DFT results

Ga-site-doped GaN (P63mc, [Al]/([Al]+[Ga]) = 6.25%, N_Al = 2.7×10²¹ cm⁻³), periodic dopants in charge state q = 0, undoped lattice parameters from r2SCAN, w/o SOC
functional: HSE06 on r2SCAN geometries
remark: this method missed its lab check
theoretical bandgap shift upon doping, measured between the host-like band edges: 0.090 eV

Zn-site-doped ZnO (P63mc, [Mn]/([Mn]+[Zn]) = 2.78%, N_Mn = 1.2×10²¹ cm⁻³), periodic dopants in charge state q = 0, undoped lattice parameters from r2SCAN, w/o SOC
functional: r2SCAN meta-GGA
remark: not checked against measurements; other states lie between the host-like edges
theoretical bandgap shift upon doping, measured between the host-like band edges: 0.086 eV

BP (F-43m) with a substitutional carbon concentration of 1.3×10²¹ cm⁻³ (3.12% of the phosphorus sublattice), periodic dopants in charge state q = 0, undoped lattice parameters from r2SCAN, w/o SOC
functional: TASK on r2SCAN geometries
remark: the same calculation in HSE06 missed its lab check
theoretical bandgap shift upon doping, measured between the host-like band edges: -0.005 eV

As-doped β-Ga₂O₃ (C2/m, 1.67% of Ga sites substituted, 6.3×10²⁰ cm⁻³), charge-neutral periodic doping, site bonded to 6 oxygen atoms, cell fixed to the undoped r2SCAN lattice, dopant site symmetry m, no spin-orbit interaction
functional: TASK on r2SCAN geometries
remark: not checked against measurements; another form is close in energy, and other methods may prefer it; other states lie between the host-like edges
theoretical bandgap shift upon doping, measured between the host-like band edges: 0.149 eV

α-Ga₂O₃ (R-3c) containing 1.3×10²¹ cm⁻³ substitutional Ta on Ga sites (3.12% site fraction), neutral-dopant supercell, cell held at the pristine r2SCAN lattice, point symmetry 1 at the site, spin-orbit coupling omitted
functional: LAK on r2SCAN geometries
remark: the same calculation in HSE06 missed its lab check; another form is close in energy, and other methods may prefer it
theoretical bandgap shift upon doping, measured between the host-like band edges: 0.097 eV

SnO2 (P42/mnm) with P on 2.08% of the Sn sites (5.7×10²⁰ cm⁻³), periodic array of neutral dopants, at the undoped r2SCAN lattice, no spin-orbit coupling
functional: TASK on r2SCAN geometries
remark: the same calculation in HSE06 missed its lab check
theoretical bandgap shift upon doping, measured between the host-like band edges: -0.190 eV

R3m InGaZnO₄ with 11.1% of the In atoms replaced by La (1.4×10²¹ cm⁻³), crystal with separate Ga and Zn layers, neutral dopants in a periodic supercell, undoped r2SCAN lattice parameters, without SOC
functional: HSE06 on r2SCAN geometries
remark: this method missed its lab check
theoretical bandgap shift upon doping, measured between the host-like band edges: 0.158 eV

In₂O₃ (cubic, Ia-3) with a substitutional Re content of 9.5×10²⁰/cm³ (3.12% of In lattice sites), ordered neutral dopants, site CN = 6 (O neighbors), undoped-host lattice (r2SCAN), site sym. -3, w/o SOC
functional: HSE06 on r2SCAN geometries
remark: this method missed its lab check
theoretical bandgap shift upon doping, measured between the host-like band edges: -0.012 eV